the gas-phase EI fragmentation pathway FeBr(CO)₃ + e⁻ → Fe(CO)₃ + Br⁺ + 2e⁻ was studied in r2SCAN-D4//ωB97X-D3(BJ) (remark: not checked against measurements; a ground state's spin is unsure), where its thermochemical threshold Eth(0 K) equals 14.80 eV.
Within r²SCAN, an Os atom occupying a Si lattice site (Os_Si) in beta-Si₃N₄ (P6₃/m) (total magnetic moment 1 μB for q = -3 and 2 μB for q = -4) (remark: one charge is never the lowest (negative U); the spin is unsure; an unsure charge correction; such energies were too low in their lab check) is found to have a vertical photoionization energy for electron emission from charge state -4 of 1.75 eV and an Eem for hole capture at q = -4 (vertical, if radiative) of 3.24 eV.
an unsupported 5-cation-layer ZrO₂ (111) slab cleaved from the monoclinic P21/c phase (HCl adsorbed on both faces, 3 per 49 Å² on each) was studied in r2SCAN+rVV10 (remark: not checked against measurements), where its cation Bader charge averaged over cation layer 1 on both sides (layer 1 = outermost) equals 2.64 e, its cation Bader charge averaged over cation layer 2 on both sides (layer 1 = outermost) equals 2.67 e and its cation Bader charge averaged over cation layer 3 on both sides (layer 1 = outermost) equals 2.67 e.
Within rev-vdW-DF2//r2SCAN+rVV10, the reaction Hf(Me2amd)* + Cl* + H(Me2amd)(g) → Hf(Me2amd)2* + HCl(g) (Me2amd = N,N'-dimethylacetamidinate) at a top Hf atom (originally bonded to 4 O and 3 Cl) on surface-chlorinated monoclinic HfO₂(-111) (Cl coverage: 9.2 atoms/nm²) (1.31 nm² surface cell) (remark: not checked against measurements; includes the strain of a crowded layer; may include a rearrangement of the surface) is found to have a ligand-uptake reaction energy of 0.33 eV.